{"compound": "tantalum manganese silicide TaMn2Si", "space_group": "Fm-3m", "system": "(110)-oriented surface, 6.2 Å film", "method": "r2SCAN", "average DOS within approximately ±0.2 eV of the Fermi level [states/eV per atom]": 0.572, "spin polarization near EF [%]": -23.55, "largest atomic spin magnetic moment [μB]": 2.728}
{"compound": "orthorhombic MnAl6", "system": "substitutional lithium impurity at the manganese site, 1 in 4", "method": "HSE06", "average DOS within approximately ±0.4 eV of the Fermi level [states/eV per atom]": 0.268}
{"compound": "TaMoS3Se", "space_group": "R3m", "system": "substitutional arsenic impurity at the selenium site, 1 in 4", "method": "MACE-MPA-0 (machine-learned potential)", "remark": "doubtful: it includes the strain energy of another functional's geometry", "ΔE_sub [eV]": 1.2}
{"compound": "orthorhombic indium orthovanadate", "system": "substitutional selenium impurity at the vanadium site, 1 in 6", "method": "r2SCANh", "calculated widest DOS gap near the Fermi level EF [eV]": 1.782, "calculated energy separation between the highest filled and lowest empty states [eV]": 1.782, "net μ_spin per cell [μB]": 1, "largest atomic spin magnetic moment [μB]": 0.257}
{"compound": "Pt-Au compound Pt2Au", "space_group": "P-3m1", "system": "(0001)-oriented surface, 7.0 Å film", "method": "PBEsol", "calculated E_gap [eV]": 0.0}
{"compound": "Ag6BiPSe8", "space_group": "F-43m", "method": "r2SCAN", "volume per atom [Å^3/atom]": 27}
{"compound": "Co-Sn compound Co5Sn7", "space_group": "I4mm", "system": "substitutional iron impurity at the cobalt site (9-fold site), 1 in 15", "method": "r2SCAN", "a-axis length [Å]": 8.218, "c lattice constant [Å]": 6.196, "doped-site bond distance d_avg, averaged over the 9 nearest neighbours [Å]": 2.583, "ΔV_atom/V_atom [%]": 0.035}
{"compound": "chalcopyrite copper aluminum telluride", "system": "substitutional hafnium impurity at the aluminum site, 10% Hf", "method": "MS0", "net μ_spin per cell [μB]": 1, "largest atomic spin magnetic moment [μB]": 0.571}
{"compound": "LiYCu2P2", "space_group": "P-3m1", "method": "PBEsol", "average DOS within approximately ±0.2 eV of the Fermi level [states/eV per atom]": 0.080}
{"compound": "Li-Lu-Ni-Sn compound LiLuNiSn", "space_group": "F-43m", "method": "HSE06", "calculated widest DOS gap near the Fermi level EF [eV]": 0.531, "calculated energy separation between the highest filled and lowest empty states [eV]": 0.531}
{"compound": "Ba-Pd-Ga-Al compound Ba2Pd6GaAl", "space_group": "R-3", "system": "(11-20)-oriented surface, 6.6 Å film", "method": "HISS", "average DOS within approximately ±0.2 eV of the Fermi level [states/eV per atom]": 0.259}
{"compound": "cesium manganese chloride Cs2MnCl6", "space_group": "Fm-3m", "system": "(110)-oriented surface, 10.7 Å film", "method": "PBEsol", "magnetic moment [μB per atom]": 0.3}
{"compound": "A15 triniobium aluminide", "system": "substitutional rhodium impurity at the aluminum site, 1 in 8", "method": "HSE06", "average DOS within approximately ±0.4 eV of the Fermi level [states/eV per atom]": 0.875}
{"compound": "Cu2PS4", "space_group": "I-42m", "system": "Sb substituting for P, 1 in 8", "method": "LDA", "average DOS within approximately ±0.4 eV of the Fermi level [states/eV per atom]": 0.676}
{"compound": "strontium dialuminate (SrAl4O7)", "space_group": "C2/c", "system": "substitutional sodium impurity at the strontium site, 1 in 4", "method": "r2SCAN+D3(BJ)", "net μ_spin per cell [μB]": 1, "largest atomic spin magnetic moment [μB]": 0.520}
{"compound": "DyIr2Si2", "space_group": "I4/mmm", "system": "(100) surface, 8.1 Å film", "method": "PBEsol", "E_vac − EF [eV]": 4.4}
{"compound": "Pd2AsTe(11-20) surface", "space_group": "P-6m2", "system": "9.9 Å film", "method": "r2SCAN+SOC", "surface energy per unit area [J/m^2]": 0.6}
{"compound": "sanmartinite (zinc tungsten oxide)", "system": "substitutional gold impurity at the zinc site, 1 in 4", "method": "HSE06", "remark": "doubtful", "calculated widest DOS gap near the Fermi level EF [eV]": 1.247}
{"compound": "Ga3Al2N2Sb2P", "space_group": "Cm", "method": "PET-OMat-S (machine-learned potential)", "formation enthalpy [eV per atom]": -0.2}
{"compound": "Fe-Co-Ni compound FeCo8Ni3", "space_group": "P-31m", "system": "(10-10)-oriented surface, 11.1 Å film", "method": "optB88-vdW", "magnetic moment [μB per atom]": 1.5}
{"compound": "LaHS2", "space_group": "P21/m", "system": "(100) surface, 15.6 Å film", "method": "optB88-vdW", "electron affinity χ [eV]": 3.1}
{"compound": "BaMgPF", "space_group": "P4/nmm", "method": "PBEsol", "volume per atom [Å^3/atom]": 22}
{"compound": "Ca-Au-Ga compound Ca2AuGa", "space_group": "Amm2", "system": "(010)-oriented surface, 8.2 Å film", "method": "HISS", "E_vac − EF [eV]": 3.1}
{"compound": "Mg-Rh-Al compound Mg2Rh2Al", "space_group": "P4/mbm", "system": "(100)-oriented surface, 9.4 Å film", "method": "PBEsol", "E_vac − EF [eV]": 3.8}
{"compound": "calcium antimonide CaSb", "space_group": "R3m", "system": "substitutional lead impurity at the antimony site (site 2 of 2), 1 in 16", "method": "r2SCAN", "a-axis length [Å]": 4.886, "c lattice constant [Å]": 19.27, "doped-site bond distance d_avg, averaged over the 7 nearest neighbours [Å]": 3.189, "ΔV_atom/V_atom [%]": 0.311}
{"compound": "Ga8TeSe4S3", "space_group": "P3m1", "system": "substitutional cadmium impurity at the gallium site (site 1 of 8), 1 in 24", "method": "TM", "calculated widest DOS gap near the Fermi level EF [eV]": 0.734, "calculated energy separation between the highest filled and lowest empty states [eV]": 0.000}
{"compound": "SrAgVTe3", "space_group": "P21/m", "system": "neutral V vacancy, 24-atom cell", "method": "r2SCAN", "average outward breathing displacement of the defect's nearest neighbours [Å]": 0.147, "maximum atomic displacement in the host lattice [Å]": 0.255}
{"compound": "Na4AgI5", "space_group": "R-3m", "system": "(11-20) surface, 8.9 Å film", "method": "HSE06", "mean nearest-neighbour (NN) spacing [Å]": 3.024, "film thickness (nucleus to nucleus) [Å]": 7.385, "smallest interatomic separation [Å]": 2.822}
{"compound": "zinc aluminate spinel", "space_group": "Fd-3m", "system": "substitutional chromium impurity at the aluminum site, 1 in 8", "method": "r2SCAN", "ΔE_sub [eV]": 2.2}
{"compound": "La-Ni-In compound LaNiIn", "space_group": "P31m", "method": "HISS", "average DOS within approximately ±0.4 eV of the Fermi level [states/eV per atom]": 0.541}
{"compound": "Ti3Ta4NbC4", "space_group": "P3m1", "method": "MACE-MPA-0 (machine-learned potential)", "C44 [GPa]": 37.30, "Poisson's ratio νH in the Hill approximation": 0.345}
{"compound": "Ir-In-Sn compound Ir5In2Sn5", "space_group": "I4mm", "method": "r2SCAN", "a-axis length [Å]": 8.596, "c lattice constant [Å]": 6.467}